Computed values

| Formula | Symmetry | System | Functional | Remark | Result |
|---|---|---|---|---|---|
| Na₂OsO₄ | P-62m | (0001) biaxial strain, ε = -2.4% | GGA-PBE | - | out-of-plane strain ε⊥ for the (0001) orientation 0.799 % |
| VReS₂Te₂ | P-6m2 | - | rev-vdW-DF2 | - | calculated band gap Eg 0.00 eV |
| Ba₃RhTaO₇ | I4mm | - | MACE-MPA-0 (machine-learned potential) | - | atomic volume 15.6 A^3/atom |
| ordered PbZnS₀.₅Se₁.₅ | Pm | - | SevenNet-l3i5 (machine-learned potential) | without LO-TO splitting | highest optical phonon frequency at Γ 268 cm-1 |